Crystal	Symmetry	Case	Functional	Calculated band gap [eV]
I8 Mg1 Pb3	#10	2D form, layer number N = 1	PBE+D3(BJ)	2.68